DFT results

[HSE06-D3(BJ)//r2SCAN+rVV10] (10-14) surface of MgCl2, reaction Mg* + 2 Cl* + 2 iPrOH(g) → Mg vacancy + Mg(OiPr)2(g) + 2 HCl(g) at a top Mg atom (originally bonded to 5 Cl), 1.56 nm² cell (remark: r2SCAN+rVV10 missed its lab check on which materials etch): total reaction energy per atom removed = 5.27 eV